DFT results

4H-SiC in P63mc, Se on C's site, 4H polytype, hexagonal (h) C site, neutral, averaged over directions
functional: r²SCAN + T-matrix and Boltzmann transport
remark: this method missed its lab check; rough, as it's largely extrapolated to long waves
lattice thermal conductivity at 300 K (1e21 defects/cm³): 65.5 W/(m K)

corundum (alumina), Al vacancy, charge state -3, free-carrier scattering neglected, defect concentration 1 × 10²⁰ cm⁻³
functional: PBEsol (partly with r²SCAN force constants) + T-matrix and Boltzmann transport
remark: the same calculation in r2SCAN missed its lab check on dopants that give free carriers; the defect's scattering is probably a little low; the change in the bonds probably reaches beyond the atoms calculated; a lower structure may have been missed; this charge state may not be the stable one
lattice thermal conductivity at 300 K (perpendicular to c): 27.7 W/(m K)
lattice thermal conductivity at 300 K (along c): 27.6 W/(m K)